First-principles data

1. InGaZnO₄ in the amorphous phase, O atom (neighbours Ga at 1.88 Å (which has 4 O), Zn at 1.94 Å (4 O), In at 2.09 Å (4 O), Zn at 2.44 Å (5 O); 3.27 Å from the defect) at interstitial H (charge -1; as H on metal; nearest metals In at 1.8 Å, In at 2.0 Å, Ga at 2.7 Å, Zn at 2.7 Å and Zn at 3.0 Å): HSE06 on r2SCAN geometries (remark: such values missed their lab check; a learned potential made the glass; usually not the lowest form at this charge; includes a lasting rearrangement of the glass) ¹⁷O C_Q 4.88 MHz, asymmetry parameter of the nuclear quadrupole interaction 0.14